Computed values

Calculations on a Zn atom (bonded to 4 O; 3.61 Å from the defect) (the lower in coupling of 2 such) at interstitial H (charge +1; as a hydroxyl; nearest metals In at 2.6 Å, In at 2.6 Å, Ga at 2.8 Å, Zn at 3.4 Å and In at 3.5 Å) in amorphous InGaZnO4 of low density (4.75 g/cm³) with DFT (r2SCAN) (remark: such values missed their lab check; a learned potential made the glass) yield a ⁶⁷Zn quadrupolar coupling constant C_Q of -20.8 MHz and an EFG asymmetry parameter η of 0.71.
With LAK on r2SCAN geometries, we obtain for a Zn atom (bonded to 4 O; 3.17 Å from the defect) at an O vacancy (charge +2; the missing O was bonded to 1 In and 3 Zn; nearest metals In at 2.1 Å, Zn at 2.3 Å, Zn at 2.7 Å, Zn at 3.1 Å and Zn at 3.2 Å) in amorphous In-Zn oxide (In:Zn = 1:3) (remark: such values missed their lab check; a learned potential made the glass) a ⁶⁷Zn quadrupolar coupling constant C_Q of -30.1 MHz.
Calculations on a Zn atom (with a share of the trapped electrons; neighbours O at 1.94, 1.99 and 1.99 Å; nearest metal In at 2.53 Å; 4.38 Å from the defect) at interstitial H (charge -1; as a hydroxyl; nearest metals Zn at 2.6 Å, Zn at 2.6 Å, Ga at 2.6 Å, Ga at 2.6 Å and In at 2.9 Å) in amorphous indium gallium zinc oxide with an atomic ratio of In:Ga:Zn = 1:1:2 with HSE06 on r2SCAN geometries (remark: such values missed their lab check; a learned potential made the glass; metals trap two of the electrons, and in HSE06 such forms are almost never as stable as charge +1; includes a lasting rearrangement of the glass) yield a ⁶⁷Zn quadrupolar coupling constant C_Q of 25.9 MHz and an EFG asymmetry parameter η of 0.53.
With DFT (r2SCAN), we obtain for a Zn atom (bonded to 4 O; 2.44 Å from the defect) at interstitial H (charge -1; as a hydroxyl; nearest metals Zn at 2.4 Å, Zn at 2.4 Å, Zn at 2.4 Å, Ga at 2.9 Å and Zn at 2.9 Å) in amorphous Ga-Zn oxide (Ga:Zn = 1:5) (remark: such values missed their lab check; a learned potential made the glass; metals trap two of the electrons, and in HSE06 such forms are almost never as stable as charge +1) a ⁶⁷Zn quadrupolar coupling constant C_Q of 16.7 MHz and an EFG asymmetry parameter η of 0.66.
Calculations on a Zn atom (bonded to 4 O at 1.90 to 2.08 Å) in amorphous Ga-Zn-O with Ga:Zn = 2:1 (defect-free, quenched sample 1) with LAK on r2SCAN geometries (remark: such values missed their lab check; a learned potential made the glass) yield a ⁶⁷Zn quadrupolar coupling constant C_Q of -16.1 MHz.
With LAK on r2SCAN geometries, we obtain for a Zn atom (bonded to 5 O; 3.16 Å from the defect) at an O vacancy (charge +2; the missing O was bonded to 1 In, 1 Ga and 1 Zn; nearest metals Ga at 2.3 Å, Zn at 2.4 Å, In at 2.5 Å, Ga at 2.7 Å and Zn at 3.2 Å) in amorphous In-Ga-Zn oxide (In:Ga:Zn = 1:3:6) (remark: such values missed their lab check; a learned potential made the glass) a ⁶⁷Zn quadrupolar coupling constant C_Q of 17.2 MHz.
Calculations on a Zn atom (bonded to 4 O at 1.94 to 2.06 Å) in amorphous indium gallium zinc oxide with an atomic ratio of In:Ga:Zn = 1:1:4 (defect-free, quenched sample 2) with LAK on r2SCAN geometries (remark: such values missed their lab check; a learned potential made the glass) yield a ⁶⁷Zn quadrupolar coupling constant C_Q of 12.9 MHz.
Calculations on a Zn atom (bonded to 4 O; 2.44 Å from the defect) at interstitial H (charge -1; as a hydroxyl; nearest metals Ga at 2.3 Å, Zn at 2.3 Å, Zn at 2.4 Å, Zn at 2.6 Å and Zn at 2.7 Å) in amorphous Ga-Zn-O with Ga:Zn = 1:2 with DFT (r2SCAN) (remark: such values missed their lab check; a learned potential made the glass; metals trap two of the electrons, and in HSE06 such forms are almost never as stable as charge +1; includes a lasting rearrangement of the glass; the sign means little, as η is near 1) yield a ⁶⁷Zn quadrupolar coupling constant C_Q of -27.2 MHz and an EFG asymmetry parameter η of 0.91.
Calculations on a Zn atom (bonded to 4 O; 1.84 Å from the defect) at an O vacancy (charge 0; the missing O was bonded to 2 In and 1 Zn; nearest metals In at 1.7 Å, Zn at 1.8 Å, In at 1.9 Å, In at 3.3 Å and Zn at 3.3 Å) in amorphous In-Ga-Zn oxide (In:Ga:Zn = 3:1:1) with LAK on r2SCAN geometries (remark: such values missed their lab check; a learned potential made the glass; it may ionize in a larger cell; includes a lasting rearrangement of the glass) yield a ⁶⁷Zn quadrupolar coupling constant C_Q of 24.2 MHz.
With DFT (r2SCAN), we obtain for a Zn atom (bonded to 4 O; to 5 O without the defect; 2.53 Å from the defect) at an O vacancy holding one H (charge +1; as H on metal; the missing O was bonded to 1 In, 1 Ga and 1 Zn; nearest metals Ga at 1.8 Å, In at 2.1 Å, Zn at 2.5 Å, Ga at 2.8 Å and Zn at 3.4 Å) in amorphous indium gallium zinc oxide with an atomic ratio of In:Ga:Zn = 1:2:1 (remark: such values missed their lab check; a learned potential made the glass) a ⁶⁷Zn quadrupolar coupling constant C_Q of -29.2 MHz and an EFG asymmetry parameter η of 0.64.
With HSE06 on r2SCAN geometries, we obtain for a Zn atom (bonded to 4 O; 3.20 Å from the defect) at an O vacancy holding one H (charge +1; as H on metal; the missing O was bonded to 2 In, 1 Ga and 1 Zn; nearest metals Zn at 2.0 Å, In at 2.1 Å, Ga at 2.3 Å, In at 2.5 Å and Zn at 3.2 Å) in amorphous indium gallium zinc oxide with an atomic ratio of In:Ga:Zn = 3:1:2 (remark: such values missed their lab check; a learned potential made the glass) a ⁶⁷Zn quadrupolar coupling constant C_Q of -21.1 MHz.
With LAK on r2SCAN geometries, we obtain for a Zn atom (bonded to 4 O; 3.98 Å from the defect) at an O vacancy (charge 0; the missing O was bonded to 1 In, 1 Ga and 2 Zn; nearest metals Ga at 1.5 Å, Zn at 1.5 Å, Zn at 2.3 Å, In at 2.7 Å and Ga at 3.4 Å) in amorphous indium gallium zinc oxide with an atomic ratio of In:Ga:Zn = 1:3:2 (remark: such values missed their lab check; a learned potential made the glass) a ⁶⁷Zn quadrupolar coupling constant C_Q of 31.8 MHz.
Calculations on a Zn atom (bonded to 4 O at 1.84 to 2.08 Å) in amorphous In-Ga-Zn oxide (In:Ga:Zn = 2:1:3) (defect-free, quenched sample 2) with r2SCAN with semicore states (remark: such values missed their lab check; a learned potential made the glass) yield a ⁶⁷Zn quadrupolar coupling constant C_Q of -26.5 MHz.
Calculations on a Zn atom (bonded to 4 O; to 5 O without the defect; 2.77 Å from the defect) at interstitial H (charge -1; as a hydroxyl; nearest metals Ga at 2.3 Å, Zn at 2.8 Å, Ga at 3.0 Å, Ga at 3.1 Å and Ga at 3.1 Å) in amorphous Ga-Zn-O with Ga:Zn = 5:1 with HSE06 on r2SCAN geometries (remark: such values missed their lab check; a learned potential made the glass; metals trap two of the electrons, and in HSE06 such forms are almost never as stable as charge +1) yield a ⁶⁷Zn quadrupolar coupling constant C_Q of 18.7 MHz.
With HSE06 on r2SCAN geometries, we obtain for a Zn atom (bonded to 4 O; 3.69 Å from the defect) at an O vacancy (charge 0; the missing O was bonded to 1 In, 1 Ga and 2 Zn; nearest metals Zn at 1.6 Å, Ga at 1.8 Å, Zn at 1.8 Å, In at 2.9 Å and Zn at 3.4 Å) in amorphous In-Ga-Zn oxide (In:Ga:Zn = 2:1:2) (remark: such values missed their lab check; a learned potential made the glass; the sign means little, as η is near 1) a ⁶⁷Zn quadrupolar coupling constant C_Q of -28.5 MHz.
With LAK on r2SCAN geometries, we obtain for a Zn atom (bonded to 4 O; 2.55 Å from the defect) at interstitial H (charge +1; as a hydroxyl; nearest metals Zn at 2.4 Å, Zn at 2.6 Å, In at 2.7 Å, In at 2.9 Å and Zn at 3.0 Å) in amorphous In-Ga-Zn oxide (In:Ga:Zn = 5:1:6) (remark: such values missed their lab check; a learned potential made the glass) a ⁶⁷Zn quadrupolar coupling constant C_Q of -24.7 MHz.
With DFT (r2SCAN), we obtain for a Zn atom (bonded to 4 O; 3.98 Å from the defect) at interstitial H (charge -1; as H on metal; nearest metals Ga at 1.7 Å, Ga at 1.7 Å, Ga at 2.8 Å, Ga at 3.1 Å and Zn at 3.3 Å) in amorphous indium gallium zinc oxide with an atomic ratio of In:Ga:Zn = 2:1:1 (remark: such values missed their lab check; a learned potential made the glass; usually not the lowest form at this charge) a ⁶⁷Zn quadrupolar coupling constant C_Q of 26.3 MHz and an EFG asymmetry parameter η of 0.27.
Calculations on a Zn atom (bonded to 4 O; 2.47 Å from the defect) at an O vacancy (charge +2; the missing O was bonded to 1 In and 3 Zn; nearest metals Zn at 2.3 Å, Zn at 2.3 Å, Zn at 2.5 Å, In at 2.5 Å and Zn at 3.0 Å) in amorphous In-Zn oxide (In:Zn = 1:1) with LAK on r2SCAN geometries (remark: such values missed their lab check; a learned potential made the glass) yield a ⁶⁷Zn quadrupolar coupling constant C_Q of 45.6 MHz.